First-principles data

Ir2Ga13 (space group P-1), 193Ir Mössbauer spectrum | r²SCAN | isomer shift against Ir metal (Ir) -0.01 mm/s
orthorhombic FeNi2Ir (space group Pmmn), 193Ir Mössbauer spectroscopy | r²SCAN | isomer shift against Ir metal (Ir) 0.62 mm/s
CaIrGa (space group Pnma), 193Ir Mössbauer spectrum | r²SCAN | isomer shift against Ir metal (Ir) 0.87 mm/s
orthorhombic HgPdIr2O6 (space group Cmmm), 193Ir Mössbauer spectroscopy | r²SCAN | isomer shift against Ir metal (Ir) -0.89 mm/s
arsenopyrite-type IrN2, 193Ir Mössbauer spectroscopy | r²SCAN | isomer shift against Ir metal (Ir) -0.48 mm/s
tetragonal Zr5Ni2Ir (space group I4/mcm), 193Ir Mössbauer spectroscopy | r²SCAN | isomer shift against Ir metal (Ir) 2.65 mm/s
monoclinic Mg8IrBi2 (space group C2/m), 193Ir Mössbauer spectroscopy | r²SCAN | isomer shift against Ir metal (Ir) 0.39 mm/s
triclinic Mn2IrS6 (space group P-1), 193Ir Mössbauer spectroscopy | r²SCAN+rVV10 | isomer shift against Ir metal (Ir) -0.47 mm/s
monoclinic IrBr3Cl (space group Cc), 193Ir Mössbauer spectroscopy | r²SCAN+rVV10 | isomer shift against Ir metal (Ir) -1.09 mm/s
tetragonal Ir2ZnSn (space group I4/mmm), 193Ir Mössbauer spectroscopy | r²SCAN | isomer shift against Ir metal (Ir) -1.21 mm/s
RuIrS4 (space group P21/c), 193Ir Mössbauer spectrum | r²SCAN | isomer shift against Ir metal (Ir) -0.61 mm/s
trigonal CaRhIrP2 (space group P3221), 193Ir Mössbauer spectroscopy | r²SCAN | isomer shift against Ir metal (Ir) 0.37 mm/s
orthorhombic Y2IrPtAl4 (space group Amm2), 193Ir Mössbauer spectroscopy | r²SCAN | isomer shift against Ir metal (Ir) 1.06 mm/s
orthorhombic Y2IrAgAl4 (space group Amm2), 193Ir Mössbauer spectroscopy | r²SCAN | isomer shift against Ir metal (Ir) 0.69 mm/s
orthorhombic ErIrSi (space group Pnma), 193Ir Mössbauer spectroscopy | r²SCAN | isomer shift against Ir metal (Ir) 0.42 mm/s
hexagonal Hf2Ti3Ir (space group P63/mmc), 193Ir Mössbauer spectroscopy | r²SCAN | isomer shift against Ir metal (Ir) 2.24 mm/s